First-principles data

HSE gives BiYK₂S₄ (P2/m, #10) a lowest optical phonon frequency at Γ (imaginary shown as negative) of 49.60 1/cm.